Calculated properties

formula; system; theory; remark; result
amorphous InGaZnO4; "12 O atoms (those within 4 Å of the defect) at an O vacancy (charge 0; the missing O was bonded to 3 In and 1 Zn; nearest metals Zn at 1.6 Å, In at 2.0 Å, In at 2.3 Å, In at 2.5 Å and Zn at 3.0 Å)"; r2SCAN meta-GGA; "not checked against measurements; a learned potential made the glass"; mean initial-state O 1s core-level shift (CLS) in binding energy vs. the same atoms without the defect 0.06 eV
amorphous In-Ga-Zn oxide (In:Ga:Zn = 1:3:6); "10 non-hydroxyl O atoms (those within 4 Å of the defect) at interstitial H (charge -1; as a hydroxyl; nearest metals Zn at 2.5 Å, Zn at 2.6 Å, In at 2.7 Å, Ga at 3.0 Å and Zn at 3.0 Å)"; r2SCAN meta-GGA; "not checked against measurements; a learned potential made the glass; it may ionize in a larger cell; metals trap two of the electrons, and in HSE06 such forms are almost never as stable as charge +1; includes a lasting rearrangement of the glass; without the cell's charged background, about 0.2 eV higher per unit of positive charge"; mean initial-state O 1s core-level shift (CLS) in binding energy vs. the same atoms without the defect -0.16 eV
amorphous In-Ga-Zn oxide (In:Ga:Zn = 1:1:2); "11 O atoms (those within 4 Å of the defect) at interstitial H (charge -1; as H on metal; nearest metals Zn at 1.7 Å, In at 1.9 Å, Zn at 2.7 Å, Ga at 2.9 Å and Zn at 3.4 Å)"; r2SCAN meta-GGA; "not checked against measurements; a learned potential made the glass; usually not the lowest form at this charge; includes a lasting rearrangement of the glass; without the cell's charged background, about 0.2 eV higher per unit of positive charge"; mean initial-state O 1s core-level shift (CLS) in binding energy vs. the same atoms without the defect -0.02 eV
amorphous In-Zn oxide (In:Zn = 1:1); "13 O atoms (those within 4 Å of the defect) at an O vacancy (charge +2; the missing O was bonded to 3 In and 1 Zn; nearest metals Zn at 2.1 Å, In at 2.2 Å, In at 2.5 Å, In at 2.7 Å and Zn at 3.4 Å)"; r2SCAN meta-GGA; "not checked against measurements; a learned potential made the glass; without the cell's charged background, about 0.2 eV higher per unit of positive charge"; mean initial-state O 1s core-level shift (CLS) in binding energy vs. the same atoms without the defect 0.19 eV
a-In-Zn-O (cation ratio In:Zn = 1:3); "18 non-hydroxyl O atoms (those within 4 Å of the defect) at an O vacancy holding two H (charge +2; as one H on metal and a hydroxyl; the missing O was bonded to 1 In and 3 Zn; nearest metals Zn at 2.0 Å, Zn at 2.3 Å, Zn at 2.4 Å, In at 2.4 Å and Zn at 3.2 Å)"; r2SCAN meta-GGA; "not checked against measurements; a learned potential made the glass; without the cell's charged background, about 0.2 eV higher per unit of positive charge"; mean initial-state O 1s core-level shift (CLS) in binding energy vs. the same atoms without the defect 0.21 eV
amorphous In-Ga-Zn oxide (In:Ga:Zn = 5:1:6); "10 O atoms (those within 4 Å of the defect) at interstitial H (charge -1; as H on metal; nearest metals Zn at 1.7 Å, In at 2.0 Å, In at 2.6 Å, Zn at 3.0 Å and Ga at 3.1 Å)"; r2SCAN meta-GGA; "not checked against measurements; a learned potential made the glass; usually not the lowest form at this charge; without the cell's charged background, about 0.2 eV higher per unit of positive charge"; mean initial-state O 1s core-level shift (CLS) in binding energy vs. the same atoms without the defect 0.15 eV
ZrO2/SiO2/Si(001); model's 6 O atoms bonded to one Si and one Zr in the amorphous SiO2 on the channel's lower face in a stack; PBEsol on HSE06 geometries; "atoms' shifts narrowly missed their lab check; one small model of the interface; includes this model's interface dipole"; "average oxygen 1s binding-energy shift without final-state effects, measured from the mean line position inside the amorphous SiO2 on the channel's upper surface -0.64 eV; lowest initial-state O 1s XPS shift from the average binding energy inside the amorphous SiO2 on the top side of the channel -0.75 eV; maximum initial-state O 1s core-level shift relative to the mean line inside the amorphous SiO2 on the upper face of the channel -0.51 eV"
a-InGaZnO (In:Ga:Zn = 4:2:3); "17 O atoms (those within 4 Å of the defect) at an O vacancy holding two H (charge 0; as two H on metals; the missing O was bonded to 3 In; nearest metals In at 1.9 Å, In at 2.2 Å, In at 2.3 Å, Zn at 2.9 Å and Zn at 3.2 Å)"; r2SCAN meta-GGA; "not checked against measurements; a learned potential made the glass"; mean initial-state O 1s core-level shift (CLS) in binding energy vs. the same atoms without the defect -0.05 eV
a-In-Ga-O (cation ratio In:Ga = 3:1); "12 non-hydroxyl O atoms (those within 4 Å of the defect) at interstitial H (charge -1; as a hydroxyl; nearest metals In at 2.4 Å, In at 2.5 Å, In at 2.6 Å, Ga at 2.9 Å and In at 2.9 Å)"; r2SCAN meta-GGA; "not checked against measurements; a learned potential made the glass; it may ionize in a larger cell; metals trap two of the electrons, and in HSE06 such forms are almost never as stable as charge +1; without the cell's charged background, about 0.2 eV higher per unit of positive charge"; mean initial-state O 1s core-level shift (CLS) in binding energy vs. the same atoms without the defect -0.07 eV
a-InGaZnO (In:Ga:Zn = 3:1:1); "12 non-hydroxyl O atoms (those within 4 Å of the defect) at interstitial H (charge -1; as a hydroxyl; nearest metals In at 2.7 Å, In at 2.7 Å, In at 2.9 Å, In at 3.0 Å and Ga at 3.0 Å)"; r2SCAN meta-GGA; "not checked against measurements; a learned potential made the glass; metals trap two of the electrons, and in HSE06 such forms are almost never as stable as charge +1; without the cell's charged background, about 0.2 eV higher per unit of positive charge"; mean initial-state O 1s core-level shift (CLS) in binding energy vs. the same atoms without the defect 0.05 eV
a-InGaZnO (In:Ga:Zn = 2:2:1); "14 non-hydroxyl O atoms (those within 4 Å of the defect) at interstitial H (charge +1; as a hydroxyl; nearest metals Ga at 2.5 Å, Ga at 2.5 Å, In at 2.6 Å, Ga at 2.7 Å and In at 3.1 Å)"; r2SCAN meta-GGA; "not checked against measurements; a learned potential made the glass; without the cell's charged background, about 0.2 eV higher per unit of positive charge"; mean initial-state O 1s core-level shift (CLS) in binding energy vs. the same atoms without the defect 0.02 eV
a-InGaZnO (In:Ga:Zn = 2:1:2); "12 O atoms (those within 4 Å of the defect) at an O vacancy (charge 0; the missing O was bonded to 3 In and 1 Ga; nearest metals Ga at 1.6 Å, In at 1.9 Å, In at 2.4 Å, In at 2.4 Å and Ga at 3.5 Å)"; r2SCAN meta-GGA; "not checked against measurements; a learned potential made the glass"; mean initial-state O 1s core-level shift (CLS) in binding energy vs. the same atoms without the defect 0.09 eV
a-InGaZnO (In:Ga:Zn = 1:3:2); "13 O atoms (those within 4 Å of the defect) at an O vacancy (charge +2; the missing O was bonded to 2 In and 1 Zn; nearest metals In at 2.2 Å, In at 2.5 Å, Zn at 2.7 Å, Ga at 3.4 Å and Ga at 3.5 Å)"; r2SCAN meta-GGA; "not checked against measurements; a learned potential made the glass; includes a lasting rearrangement of the glass; without the cell's charged background, about 0.2 eV higher per unit of positive charge"; mean initial-state O 1s core-level shift (CLS) in binding energy vs. the same atoms without the defect 0.28 eV
a-Ga-Zn-O (cation ratio Ga:Zn = 1:2); "12 non-hydroxyl O atoms (those within 4 Å of the defect) at interstitial H (charge +1; as a hydroxyl; nearest metals Zn at 2.5 Å, Zn at 2.5 Å, Zn at 2.5 Å, Zn at 2.9 Å and Ga at 2.9 Å)"; r2SCAN meta-GGA; "not checked against measurements; a learned potential made the glass; without the cell's charged background, about 0.2 eV higher per unit of positive charge"; mean initial-state O 1s core-level shift (CLS) in binding energy vs. the same atoms without the defect 0.13 eV
a-Al2O3/a-InGa3Zn2O8 stack; model's 5 O atoms bonded to two Ga and one Al in the amorphous InGa3Zn2O8 in a stack; PBEsol on HSE06 geometries; "atoms' shifts narrowly missed their lab check; one small model of the interface"; "mean initial-state O 1s BE shift vs. the mean line inside the a-InGa3Zn2O8 -0.25 eV; lowest initial-state shift ΔEB of the O 1s level relative to its mean in the interior of the amorphous InGa3Zn2O8 -0.75 eV; maximum O 1s binding-energy shift in the initial-state approximation, referenced to the mean in the amorphous InGa3Zn2O8 interior 0.32 eV"